Relaxed structures from a DFT study of these cases:
- an N dangling bond (backed by three Ga) with added F near the interface of SiO2 on the polar faces of GaN
- an N dangling bond (backed by three Ga) near the interface of SiO2 on the polar faces of GaN

They can include metastable forms and reference structures, such as a clean host or a free molecule. Learned potentials proposed many of the starting structures, and made any amorphous part.

A periodic cell (FGa79H5N75O73Si33, charge -1, net moment 1 μB), relaxed in HSE06:
266
Lattice="11.4786 0 0 -0.4415 11.4701 0 0.483 -0.349 25.1699" pbc="T T T"
H 4.232 2.689 0.013
N 8.468 7.239 0.52
N 2.291 8.873 0.47
N 4.601 11.113 0.633
N 9.364 4.208 0.716
N 6.226 4.907 0.734
N 3.22 5.765 0.701
N 0.13 6.497 0.713
N 5.425 8.04 0.717
N 1.893 0.465 0.897
N 10.31 1.203 0.937
N 7.211 1.942 0.921
N 10.707 9.589 0.853
N 7.723 10.376 0.868
N 4.155 2.676 1.029
N 0.974 3.477 1.12
Ga 7.989 5.462 1.248
Ga 1.905 7.062 1.243
Ga 10.269 7.753 1.249
Ga 4.073 9.35 1.224
Ga 2.799 3.996 1.306
Ga 4.966 6.23 1.349
Ga 7.195 8.57 1.335
Ga 1.028 10.093 1.344
Ga 6.756 0.131 1.396
Ga 3.729 0.868 1.391
Ga 11.093 4.785 1.359
Ga 0.557 1.676 1.542
Ga 8.982 2.456 1.453
Ga 5.896 3.21 1.527
Ga 9.451 10.904 1.511
N 4.088 9.324 3.238
N 2.773 3.979 3.348
N 11.131 4.744 3.34
N 8.05 5.51 3.255
N 4.981 6.267 3.312
N 1.895 7.054 3.253
N 10.249 7.787 3.251
N 7.189 8.549 3.294
N 1.017 10.072 3.309
N 6.749 0.131 3.364
N 3.676 0.884 3.371
N 8.95 2.449 3.409
N 9.412 10.854 3.438
N 0.575 1.666 3.467
N 5.875 3.205 3.451
Ga 3.209 5.763 3.919
Ga 0.123 6.537 3.899
Ga 8.505 7.27 3.93
Ga 5.408 8.052 3.916
Ga 2.347 8.813 3.932
Ga 1.912 0.374 3.986
Ga 10.279 1.177 4.041
Ga 7.186 1.912 4.013
Ga 4.077 2.694 3.981
Ga 1.01 3.487 3.967
Ga 9.364 4.256 3.963
Ga 6.306 5.013 3.972
Ga 10.737 9.546 3.952
Ga 7.63 10.323 3.976
Ga 4.544 11.079 3.972
N 1.892 0.379 5.941
N 0.993 3.466 5.921
N 9.363 4.25 5.921
N 6.3 5.008 5.929
N 3.224 5.764 5.887
N 0.122 6.528 5.883
N 8.502 7.279 5.904
N 5.422 8.052 5.901
N 2.347 8.828 5.904
N 10.742 9.558 5.912
N 7.632 10.324 5.938
N 4.545 11.088 5.941
N 10.277 1.165 5.99
N 7.17 1.917 5.956
N 4.075 2.695 5.951
Ga 3.651 0.897 6.549
Ga 8.932 2.458 6.537
Ga 5.851 3.221 6.544
Ga 2.747 3.996 6.537
Ga 11.145 4.734 6.516
Ga 1.904 7.035 6.495
Ga 10.266 7.79 6.534
Ga 9.41 10.819 6.547
Ga 6.753 0.13 6.568
Ga 0.592 1.679 6.556
Ga 8.047 5.513 6.586
Ga 4.975 6.272 6.558
Ga 7.183 8.546 6.564
Ga 4.109 9.309 6.571
Ga 1.012 10.078 6.573
N 1.923 7.04 8.431
N 6.762 0.135 8.529
N 3.64 0.899 8.508
N 0.602 1.666 8.523
N 8.916 2.452 8.469
N 5.84 3.226 8.501
N 2.715 4.007 8.489
N 11.135 4.712 8.469
N 4.984 6.268 8.531
N 10.257 7.794 8.494
N 7.193 8.553 8.537
N 9.429 10.806 8.502
N 8.027 5.508 8.557
N 4.123 9.31 8.555
N 1.011 10.086 8.555
Ga 10.264 1.17 9.005
Ga 0.154 6.515 8.991
Ga 7.158 1.946 9.123
Ga 4.045 2.727 9.05
Ga 9.368 4.219 9.119
Ga 2.327 8.789 9.133
Ga 4.542 11.129 9.115
Ga 1.903 0.391 9.212
Ga 0.973 3.46 9.168
Ga 6.258 4.982 9.23
Ga 3.21 5.768 9.165
Ga 8.505 7.281 9.193
Ga 5.457 8.019 9.197
Ga 10.743 9.539 9.201
Ga 7.668 10.336 9.163
N 10.229 1.18 10.887
N 3.981 2.755 10.939
N 0.214 6.517 10.86
N 7.118 1.952 11.075
N 9.35 4.202 11.061
N 3.221 5.762 11.092
N 2.366 8.796 11.085
N 7.735 10.365 11.115
N 4.527 11.146 11.102
N 0.892 3.429 11.197
N 6.21 4.952 11.249
N 8.502 7.268 11.177
N 5.478 8.046 11.223
N 10.786 9.482 11.244
N 1.923 0.401 11.28
Ga 4.121 9.335 11.452
Ga 11.096 4.839 11.592
Ga 6.791 0.156 11.691
Ga 3.74 1.043 11.72
Ga 0.434 1.575 11.672
Ga 8.916 2.411 11.652
Ga 5.712 3.115 11.712
Ga 10.342 7.594 11.654
Ga 9.533 10.904 11.669
Ga 2.71 3.995 11.776
Ga 8.013 5.445 11.76
Ga 1.887 6.995 11.77
Ga 7.261 8.619 11.881
Ga 1.09 10.028 11.913
Ga 4.905 6.262 11.951
O 10.623 6.03 13.052
O 10.937 0.309 13.177
O 4.864 2.05 13.202
H 2.716 3.929 13.306
H 1.668 6.93 13.284
O 6.63 -0.151 13.434
O 8.94 1.991 13.416
O 8.181 5.294 13.55
O 7.377 8.954 13.675
O 1.477 9.758 13.658
O 4.777 6.364 13.78
Si 9.812 0.923 14.239
Si 9.598 5.568 14.237
Si 7.05 10.37 14.396
O 8.474 11.13 14.742
Si 4.937 2.414 14.806
O 6.044 3.616 14.885
O 3.153 8.06 14.917
O 10.132 4.245 14.969
Si 2.369 9.472 14.951
O 3.522 10.621 14.997
Si 3.919 6.652 15.117
O 3.489 2.907 15.326
O 2.8 5.472 15.316
O 9.604 6.814 15.271
O 10.576 1.673 15.449
O 5.393 1.188 15.741
O 0.966 3.492 15.691
O 6.084 10.248 15.705
Si 10.879 3.192 15.933
Si 2.477 4.014 15.934
O 7.359 5.814 16.028
Si 4.717 11.071 15.998
Si 6.765 4.291 16.171
O 1.497 9.52 16.295
Si 8.503 6.918 16.438
O 4.776 6.751 16.531
O 7.891 3.274 16.708
O 8.166 8.493 16.663
O 10.475 9.836 16.858
O 5.616 4.42 17.308
O 10.334 3.323 17.469
O 2.615 4.106 17.515
Si 0.468 9.552 17.51
Si 8.998 9.623 17.493
O 4.232 10.795 17.513
O 8.093 10.949 17.684
Si 5.26 5.911 17.856
O 9.102 6.437 17.858
Si 8.807 3.18 18.05
O 0.501 8.131 18.304
O 0.892 10.761 18.516
O 6.595 6.407 18.678
O 8.558 1.795 18.821
Si 2.742 4.841 18.931
O 4.054 5.798 18.914
Si 7.999 0.292 18.997
O 9.35 9.173 19.009
Si 4.87 -0.204 19.054
O 8.348 4.34 19.091
Si 8.127 5.949 19.062
O 6.414 0.245 19.158
O 1.45 5.774 19.205
O 3.992 1.132 19.315
Si 0.979 7.27 19.6
Si 1.182 -0.166 20.044
O 2.906 3.621 19.95
O 4.016 10.02 20.03
O 2.255 8.029 20.223
O 1.625 1.374 20.252
Si 3.106 2.068 20.311
O 8.143 11.062 20.338
O 8.599 6.607 20.445
Si 9.421 10.084 20.355
O 10.681 11.081 20.456
O 11.22 7.109 20.65
Si 2.848 9.344 20.955
O 1.662 10.439 21.036
Si 9.761 7.347 21.302
O 9.479 8.934 21.465
O 3.881 2.147 21.713
O 5.429 0.105 22.336
O 3.197 8.895 22.475
Si 4.812 1.493 22.844
O 9.637 6.76 22.82
O 5.097 4.79 23.201
O 2.351 5.461 23.215
O 5.724 8.964 23.433
O 5.953 2.335 23.62
O 9.816 2.259 23.629
O 8.368 4.419 23.643
O 11.064 4.636 23.581
O 0.979 7.775 23.611
O 6.997 6.622 23.689
O 1.156 1.206 23.796
Si 2.264 8.697 23.814
O 8.362 8.685 23.833
Ga 5.596 10.704 23.788
O 9.91 10.705 23.849
O 7.78 -0.223 23.852
Ga 6.577 4.096 23.912
Ga 0.778 5.959 23.888
O 4.245 6.923 23.928
O 1.662 10.215 23.903
O 3.76 0.916 23.992
Si 3.751 5.253 23.969
Si 8.534 7.101 23.956
Ga 10.889 0.932 24.134
Si 9.798 3.797 24.057
Si 5.699 7.551 24.107
Si 2.331 0.278 24.309
F 3.297 3.572 24.336
Si 8.454 10.208 24.272
H 11.157 9.348 25.005
H 7.666 1.566 25.067

A periodic cell (FGa79H5N75O73Si33, charge -2), relaxed in HSE06:
266
Lattice="11.4786 0 0 -0.4415 11.4701 0 0.483 -0.349 25.1699" pbc="T T T"
H 4.211 2.717 0.031
N 8.477 7.255 0.529
N 2.314 8.863 0.5
N 4.609 11.126 0.648
N 9.382 4.226 0.721
N 6.24 4.918 0.738
N 3.23 5.752 0.696
N 0.145 6.493 0.734
N 5.43 8.046 0.728
N 1.893 0.468 0.894
N 10.329 1.213 0.942
N 7.223 1.958 0.929
N 10.72 9.592 0.855
N 7.733 10.391 0.88
N 4.154 2.692 1.046
N 0.982 3.477 1.097
Ga 8.01 5.467 1.249
Ga 4.083 9.359 1.239
Ga 2.731 3.98 1.304
Ga 1.921 7.051 1.251
Ga 10.291 7.75 1.251
Ga 7.204 8.581 1.339
Ga 1.043 10.102 1.339
Ga 6.767 0.149 1.402
Ga 3.724 0.885 1.389
Ga 9.006 2.473 1.448
Ga 11.166 4.735 1.366
Ga 4.966 6.224 1.351
Ga 0.585 1.755 1.529
Ga 5.897 3.223 1.527
Ga 9.473 10.921 1.509
N 8.059 5.525 3.262
N 4.999 6.283 3.317
N 1.913 7.062 3.266
N 10.262 7.807 3.259
N 7.204 8.563 3.301
N 4.107 9.337 3.252
N 1.034 10.079 3.314
N 6.766 0.145 3.373
N 3.69 0.894 3.379
N 8.969 2.463 3.413
N 2.817 3.999 3.387
N 11.12 4.781 3.383
N 9.425 10.866 3.442
N 0.587 1.654 3.487
N 5.899 3.216 3.457
Ga 1.022 3.501 3.878
Ga 3.229 5.774 3.924
Ga 0.134 6.551 3.9
Ga 8.522 7.281 3.928
Ga 5.426 8.064 3.915
Ga 2.362 8.821 3.928
Ga 10.752 9.562 3.949
Ga 1.921 0.386 3.982
Ga 10.301 1.191 4.037
Ga 7.21 1.928 4.012
Ga 4.098 2.709 3.978
Ga 9.377 4.273 3.968
Ga 6.321 5.026 3.969
Ga 7.649 10.337 3.974
Ga 4.56 11.095 3.97
N 1.013 3.481 5.902
N 9.372 4.259 5.938
N 6.321 5.022 5.936
N 3.249 5.791 5.898
N 0.143 6.554 5.895
N 8.52 7.292 5.91
N 5.445 8.067 5.906
N 2.369 8.844 5.907
N 10.758 9.576 5.918
N 7.654 10.338 5.943
N 4.57 11.1 5.946
N 1.915 0.392 5.952
N 10.294 1.179 6.001
N 7.196 1.931 5.963
N 4.107 2.705 5.958
Ga 3.676 0.912 6.535
Ga 0.611 1.702 6.532
Ga 8.956 2.468 6.546
Ga 5.878 3.234 6.542
Ga 2.768 4.01 6.496
Ga 11.167 4.749 6.483
Ga 1.924 7.052 6.493
Ga 10.284 7.807 6.53
Ga 9.43 10.838 6.549
Ga 6.777 0.145 6.564
Ga 8.067 5.526 6.589
Ga 4.998 6.288 6.556
Ga 7.204 8.561 6.562
Ga 4.13 9.322 6.565
Ga 1.032 10.09 6.562
N 1.944 7.059 8.435
N 6.789 0.15 8.53
N 3.672 0.917 8.5
N 0.626 1.687 8.536
N 8.946 2.457 8.491
N 5.874 3.241 8.506
N 2.756 4.032 8.462
N 11.15 4.74 8.452
N 5.014 6.287 8.534
N 10.273 7.813 8.495
N 7.216 8.568 8.541
N 1.033 10.098 8.549
N 9.45 10.827 8.513
N 8.053 5.52 8.57
N 4.146 9.324 8.556
Ga 10.289 1.179 9.029
Ga 4.074 2.747 9.031
Ga 0.171 6.538 8.981
Ga 7.185 1.956 9.131
Ga 1.012 3.511 9.1
Ga 9.396 4.228 9.121
Ga 3.239 5.79 9.147
Ga 2.351 8.806 9.13
Ga 4.57 11.144 9.103
Ga 1.942 0.397 9.169
Ga 6.283 4.998 9.228
Ga 8.527 7.296 9.193
Ga 5.481 8.036 9.197
Ga 10.762 9.557 9.195
Ga 7.689 10.35 9.168
N 10.293 1.185 10.945
N 4.013 2.776 10.924
N 0.232 6.541 10.858
N 7.15 1.957 11.089
N 0.951 3.508 11.128
N 9.38 4.198 11.073
N 3.253 5.794 11.078
N 2.387 8.821 11.086
N 7.75 10.377 11.117
N 4.548 11.167 11.082
N 8.523 7.28 11.185
N 5.499 8.064 11.231
N 10.806 9.492 11.213
N 1.96 0.419 11.276
N 6.232 4.969 11.255
Ga 4.145 9.361 11.447
Ga 0.545 1.679 11.46
Ga 11.12 4.866 11.582
Ga 10.362 7.622 11.638
Ga 6.808 0.16 11.703
Ga 3.777 1.063 11.711
Ga 8.95 2.407 11.691
Ga 5.743 3.129 11.699
Ga 9.541 10.886 11.718
Ga 2.757 4.033 11.75
Ga 8.04 5.453 11.756
Ga 1.911 7.017 11.759
Ga 7.279 8.635 11.892
Ga 1.087 10.042 11.902
Ga 4.927 6.285 11.954
O 10.649 6.014 13.065
O 4.863 2.037 13.189
O 10.71 -0.002 13.324
H 2.729 3.938 13.28
H 1.7 6.914 13.272
O 8.886 1.908 13.431
O 6.095 11.223 13.417
O 8.194 5.282 13.546
O 1.418 9.699 13.645
O 7.395 8.947 13.693
O 4.749 6.375 13.786
Si 9.613 5.542 14.235
Si 9.697 0.817 14.301
Si 6.953 10.325 14.434
Si 4.919 2.387 14.795
O 6.027 3.588 14.882
O 8.254 11.176 14.941
O 10.123 4.201 14.955
O 3.115 8.051 14.955
Si 2.296 9.447 14.951
O 3.406 10.637 15.004
Si 3.884 6.639 15.124
O 3.472 2.885 15.311
O 2.772 5.446 15.309
O 9.601 6.773 15.288
O 10.542 1.618 15.437
O 5.364 1.148 15.72
O 0.947 3.439 15.684
O 5.931 10.138 15.692
Si 10.855 3.133 15.916
Si 2.451 3.983 15.925
O 7.334 5.786 16.021
Si 4.622 11.043 15.996
Si 6.743 4.264 16.17
O 1.41 9.492 16.284
Si 8.481 6.886 16.436
O 4.742 6.717 16.54
O 7.869 3.246 16.705
O 8.125 8.457 16.652
O 10.405 9.844 16.871
O 5.592 4.386 17.304
O 10.311 3.276 17.455
O 2.594 4.076 17.506
Si 0.4 9.545 17.513
Si 8.926 9.602 17.492
O 4.152 10.801 17.517
O 7.991 10.902 17.699
Si 5.23 5.873 17.862
O 9.071 6.41 17.86
Si 8.786 3.143 18.045
O 0.431 8.121 18.301
O 0.847 10.749 18.514
O 6.567 6.364 18.683
O 8.526 1.76 18.814
Si 2.695 4.816 18.924
O 4.024 5.753 18.919
Si 7.934 0.269 19.007
O 9.279 9.146 19.007
Si 4.805 -0.198 19.056
O 8.334 4.307 19.085
Si 8.103 5.915 19.067
O 6.349 0.254 19.161
O 1.408 5.763 19.163
O 3.931 1.14 19.306
Si 0.937 7.255 19.583
O 2.82 3.603 19.954
O 3.959 10.025 20.024
Si 1.131 -0.195 20.053
O 2.229 8.006 20.18
O 1.582 1.339 20.279
Si 3.053 2.056 20.329
O 8.08 11.035 20.344
O 8.578 6.574 20.447
Si 9.364 10.062 20.35
O 10.62 11.066 20.429
O 11.192 7.091 20.645
Si 2.806 9.313 20.943
O 1.593 10.38 21.032
Si 9.735 7.327 21.306
O 9.446 8.914 21.455
O 3.863 2.144 21.706
O 5.425 0.123 22.345
O 3.203 8.846 22.433
O 9.618 6.766 22.825
Si 4.805 1.514 22.85
O 5.161 4.895 23.178
O 2.373 5.437 23.212
O 5.711 8.983 23.45
O 9.848 2.275 23.633
O 5.957 2.37 23.588
O 8.38 4.423 23.648
O 11.053 4.672 23.552
O 1.026 7.751 23.631
O 1.169 1.106 23.687
O 6.999 6.654 23.702
Si 2.33 8.649 23.826
O 8.369 8.708 23.84
Ga 5.591 10.725 23.805
O 7.777 -0.208 23.862
Ga 6.59 4.116 23.911
Ga 0.813 5.93 23.924
O 4.215 6.962 23.944
O 1.769 10.183 23.913
O 9.909 10.726 23.853
O 3.771 0.939 24.007
Si 3.78 5.248 23.962
Si 8.534 7.125 23.972
Ga 10.922 0.949 24.148
Si 9.818 3.812 24.068
Si 5.689 7.566 24.12
Si 2.35 0.26 24.305
F 3.451 3.575 24.253
Si 8.459 10.23 24.285
H 11.171 9.349 25.007
H 7.681 1.581 25.075
